{"formula": "KPtPaS3", "sg": "Cmcm", "xc": "r2SCAN", "calculated least direct gap [eV]": 0.76, "calculated band gap with spin-orbit coupling [eV]": 0.45}
{"formula": "YbAgMo2O8", "sg": "I-4", "xc": "r2SCAN", "volume [Å³/atom]": 13}
{"formula": "K2PtCl6-type Tl2ZrCl6", "xc": "r2SCAN+rVV10", "energy above hull [meV/atom]": 0.0, "cohesive energy [eV/atom]": 3.88, "density [g/cm³]": 4.85, "formation energy with spin-orbit coupling [eV/atom]": -1.778, "expt.": "density = 4.65 g/cm³"}
{"formula": "CoInPaS3", "sg": "Cmcm", "xc": "r2SCAN", "electrons per atom (filled shells, Co 3d)": 7.7, "band centre from the Fermi level (filled shells, Co 3d) [eV]": -2.39, "electrons per atom (filled shells, In 5s)": 1.9, "band centre from the Fermi level (filled shells, In 5s) [eV]": -3.77, "electrons per atom (filled shells, In 5p)": 0.9, "electrons per atom (filled shells, Pa 6d)": 2.9}
{"formula": "Ca2Au7Zn12", "sg": "P-6", "xc": "r2SCAN", "mean Bader basin volume (Ca) [Å³]": 14.2, "mean Bader basin volume (Au) [Å³]": 24.4, "mean Bader basin volume (Zn) [Å³]": 14.0}
{"formula": "CaPd5Sb2", "sg": "Immm", "xc": "r2SCAN", "mean Bader basin volume (Ca) [Å³]": 14.7, "mean Bader basin volume (Pd) [Å³]": 19.7, "mean Bader basin volume (Sb) [Å³]": 21.4}
{"formula": "KNaYCl5", "sg": "C2/c", "xc": "r2SCAN with spin–orbit coupling", "valence spin splitting [meV]": 0.00, "valence spin splitting coefficient α [eV Å]": 0.00, "conduction spin splitting [meV]": 0.00, "conduction spin splitting coefficient α [eV Å]": 0.00}
{"formula": "Y4Ag3In2", "sg": "C2/m", "xc": "r2SCAN", "interband ε2 (0.5 eV)": 48, "interband ε2 (0.75 eV)": 38, "interband ε2 (1 eV)": 34, "interband ε2 (1.25 eV)": 30, "interband ε2 (1.5 eV)": 23, "interband ε2 (2 eV)": 17}
{"formula": "NaNpCl5", "sg": "C2/c", "xc": "r2SCAN+rVV10", "sizes of spin moments (with spin-orbit coupling, Np) [μB]": 2.69, "net spin moment (with spin-orbit coupling) [μB per formula unit]": 2.87}
{"formula": "KTlH2Cl4", "sg": "I422", "xc": "r2SCAN with spin–orbit coupling", "valence spin splitting [meV]": 0.00, "conduction spin splitting [meV]": 420, "conduction spin splitting coefficient α [eV Å]": 1.2}
{"formula": "La2CrPd3As4", "sg": "P-4m2", "xc": "r2SCAN with spin–orbit coupling", "magnetic anisotropy constant [MJ/m³]": -0.28, "magnetic anisotropy energy [meV per magnetic atom]": -0.34, "spin magnetisation [T]": 0.23}
{"formula": "Li6MnSe4", "sg": "P6_3mc", "xc": "r2SCAN", "volume [Å³/atom]": 19}
{"formula": "YHfNi2", "sg": "P4/mmm", "xc": "r2SCAN", "permittivity at 633 nm (ε1)": 0.28, "permittivity at 633 nm (ε2)": 11}
{"formula": "tetragonal perovskite TiSnO3", "sg": "P4mm", "xc": "r2SCAN shifted to the HSE06 gap", "refractive index at 589 nm (across c)": 2.46, "refractive index at 589 nm (along c)": 2.56}
{"formula": "CaMgMnO4F", "sg": "C2/c", "xc": "r2SCAN+U", "hole mass (along b) [m_e]": 3.8, "hole mass (at 12° from c) [m_e]": 4.6, "hole mass (at 12° from the normal to the bc plane) [m_e]": 11}
{"formula": "Sr2AcReO6", "sg": "P-1", "xc": "r2SCAN", "mean electron mass [m_e]": 1.50}
{"formula": "C14H14Cl2CuN2O", "sg": "P2_1", "xc": "r2SCAN+rVV10", "hole mass (at 5° from a) [m_e]": 47}
{"formula": "VMoTe4", "sg": "P-6m2", "xc": "r2SCAN+rVV10", "mean Bader charge (V) [e]": 1.12, "mean Bader charge (Mo) [e]": 0.68, "mean Bader charge (Te) [e]": -0.45}
{"formula": "Y2AlCrO6", "sg": "P2_1/c", "xc": "r2SCAN+U", "elastic constant (C11) [GPa]": 351, "elastic constant (C12) [GPa]": 153, "elastic constant (C13) [GPa]": 134, "elastic constant (C22) [GPa]": 328, "elastic constant (C23) [GPa]": 137, "elastic constant (C33) [GPa]": 358}
{"formula": "Ti2NiCu", "sg": "P4/mmm", "xc": "r2SCAN", "resistivity times mean free path along worst axis [×10⁻¹⁶ Ω m²]": 17.2}
{"formula": "MnH2C6O4S", "sg": "C2/c", "xc": "r2SCAN+rVV10", "field gradient Vzz (Mn) [×10²¹ V/m²]": 3.49, "field gradient's asymmetry (Mn)": 0.43, "quadrupole coupling size (Mn) [MHz]": 27.9, "highest NQR line (Mn) [MHz]": 8.08, "field gradient Vzz (H) [×10²¹ V/m²]": 2.96, "field gradient's asymmetry (H)": 0.07}
{"formula": "SrCdTc2O8", "sg": "I-4", "xc": "HSE06", "calculated least direct gap [eV]": 1.64}
{"formula": "InGaS3", "sg": "C2/m", "xc": "r2SCAN+rVV10", "nearest neighbours (Ga–S) [Å]": 2.22, "nearest neighbours (In–S) [Å]": 2.50}
{"formula": "La2Pd2Pt6P", "sg": "Amm2", "xc": "r2SCAN", "absorption of a small sphere in water (400 to 700 nm) [μm²/μm³]": 15, "absorption of a small sphere in water (700 to 1350 nm) [μm²/μm³]": 4.2}
{"formula": "CaYCu2", "sg": "Fm-3m", "xc": "r2SCAN", "mean Bader basin volume (Ca) [Å³]": 13.8, "mean Bader basin volume (Y) [Å³]": 17.7, "mean Bader basin volume (Cu) [Å³]": 26.3}
{"formula": "CrMn2Ni9", "sg": "P4/mmm", "xc": "r2SCAN", "states at the Fermi level per eV per atom of its element (Cr 3d)": 1.14, "states at the Fermi level per eV per atom of its element (Mn 3d)": 0.14, "states at the Fermi level per eV per atom of its element (Ni 3d)": 0.50}
{"formula": "Ca4MnN4", "sg": "Pnma", "xc": "r2SCAN", "net moment [μB/atom]": 0.0}
{"formula": "Fe4PdAl5", "sg": "P4/mmm", "xc": "r2SCAN", "mean Bader basin volume (Fe) [Å³]": 17.9, "mean Bader basin volume (Pd) [Å³]": 21.2, "mean Bader basin volume (Al) [Å³]": 6.8}
{"formula": "PrPdI", "sg": "P-3m1", "xc": "r2SCAN+rVV10 shifted to the HSE06 gap", "remark": "4f levels left out", "calculated onset above band gap [eV]": 0.11, "onset of direct absorption at 10 per μm [eV]": 0.99, "direct absorption at 589 nm [per μm]": 15, "efficiency of an ideal solar cell 0.5 μm thick by direct absorption [%]": 23.4}
{"formula": "TbCr2Si2", "sg": "I4/mmm", "xc": "r2SCAN", "shear modulus [GPa]": 71.2, "Young's modulus [GPa]": 173, "Poisson ratio": 0.22, "density [g/cm³]": 6.23, "hydrostatic bulk modulus [GPa]": 102, "universal anisotropy index": 0.46}
{"formula": "K2ZnNp3O12", "sg": "C2/m", "xc": "r2SCAN", "energy above hull [meV/atom]": 76, "cohesive energy [eV/atom]": 5.33, "density [g/cm³]": 5.52, "formation energy with spin-orbit coupling [eV/atom]": -2.591}
{"formula": "SrMnOSe", "sg": "P21/m", "xc": "r2SCAN", "gap slope with pressure [meV/GPa]": 7.7, "calculated gap slope with log volume [eV]": -0.32, "calculated least direct gap slope with log volume [eV]": -0.32, "log moment slope with log volume": 0.18, "hydrostatic bulk modulus [GPa]": 41.0}